Calculated properties

Ba$_{15}$Cu$_8$MnO$_{24}$ (space group P1, No. 1)
functional: r2SCAN+U
density: 6.16 g/cm³
E$_{compound}$ − E$_{competing}$ phases: 64 meV per atom

Ba$_2$Nb$_{15}$O$_{32}$ (space group R$\bar{3}$, No. 148)
functional: r2SCAN
density: 5.78 g/cm³
E$_{compound}$ − E$_{competing}$ phases: -11 meV per atom
energy of cohesion: 6.80 eV atom⁻¹
electronic density of states at the Fermi level N(E$_F$): 0.20 per eV per atom

Cs2AgVS4 (space group Fddd)
functional: r2SCAN+rVV10
density: 3.78 g/cm³
E$_{compound}$ − E$_{competing}$ phases: -37 meV per atom
energy of cohesion: 3.90 eV atom⁻¹

Mn$_2$FeAl (space group Imm2, No. 44)
functional: r2SCAN
density: 6.17 g/cm³
E$_{compound}$ − E$_{competing}$ phases: 26 meV per atom
energy of cohesion: 3.84 eV atom⁻¹
electronic density of states at the Fermi level N(E$_F$): 0.42 per eV per atom

Li$_4$Sr$_3$La$_5$O$_{12}$ (space group Pm, No. 6)
functional: r2SCAN+rVV10
density: 5.96 g/cm³
E$_{compound}$ − E$_{competing}$ phases: 13 meV per atom
energy of cohesion: 5.90 eV atom⁻¹
electronic density of states at the Fermi level N(E$_F$): 0.16 per eV per atom

wolframite-type indium tantalate
functional: r2SCAN
density: 8.23 g/cm³
E$_{compound}$ − E$_{competing}$ phases: -58 meV per atom
energy of cohesion: 6.25 eV atom⁻¹

Sc$_2$Mg$_2$Hf (space group R$\bar{3}$m, No. 166)
functional: r2SCAN
density: 4.47 g/cm³
E$_{compound}$ − E$_{competing}$ phases: 52 meV per atom
energy of cohesion: 3.55 eV atom⁻¹
electronic density of states at the Fermi level N(E$_F$): 0.87 per eV per atom

Sc$_4$CNS$_2$ (space group P2/m, No. 10)
functional: r2SCAN+rVV10
density: 3.83 g/cm³
E$_{compound}$ − E$_{competing}$ phases: 22 meV per atom
energy of cohesion: 6.34 eV atom⁻¹
electronic density of states at the Fermi level N(E$_F$): 0.24 per eV per atom

HoBi (space group Fm-3m)
functional: r2SCAN
density: 10.05 g/cm³
E$_{compound}$ − E$_{competing}$ phases: -281 meV per atom
electronic density of states at the Fermi level N(E$_F$): 0.11 per eV per atom

Sc$_4$CS$_2$ (space group R$\bar{3}$m, No. 166)
functional: r2SCAN
density: 3.46 g/cm³
E$_{compound}$ − E$_{competing}$ phases: 66 meV per atom
energy of cohesion: 5.69 eV atom⁻¹
electronic density of states at the Fermi level N(E$_F$): 0.24 per eV per atom

Ce$_3$Bi$_2$S (space group P$\bar{3}$m1, No. 164)
functional: r2SCAN
density: 7.71 g/cm³
energy of cohesion: 4.66 eV atom⁻¹
electronic density of states at the Fermi level N(E$_F$): 3.10 per eV per atom

NaSr$_2$Nb$_2$O$_7$ (space group I4/mmm, No. 139)
functional: r2SCAN
density: 5.03 g/cm³
E$_{compound}$ − E$_{competing}$ phases: 46 meV per atom
energy of cohesion: 6.06 eV atom⁻¹
electronic density of states at the Fermi level N(E$_F$): 0.18 per eV per atom

Fe$_2$Co$_2$Al (space group R$\bar{3}$m, No. 166)
functional: r2SCAN+rVV10
density: 7.40 g/cm³
E$_{compound}$ − E$_{competing}$ phases: 42 meV per atom
energy of cohesion: 4.99 eV atom⁻¹
electronic density of states at the Fermi level N(E$_F$): 0.40 per eV per atom

LiCoPO4 (space group Cc)
functional: r2SCAN+U
density: 3.18 g/cm³
E$_{compound}$ − E$_{competing}$ phases: 6 meV per atom

V$_8$Co (space group C2/m, No. 12)
functional: r2SCAN
density: 6.72 g/cm³
E$_{compound}$ − E$_{competing}$ phases: 14 meV per atom
energy of cohesion: 4.73 eV atom⁻¹
electronic density of states at the Fermi level N(E$_F$): 1.05 per eV per atom

aragonite-type strontium carbonate
functional: r2SCAN
density: 3.80 g/cm³
E$_{compound}$ − E$_{competing}$ phases: -453 meV per atom
energy of cohesion: 6.03 eV atom⁻¹
experiment: density 3.7 g/cm³ (strontianite)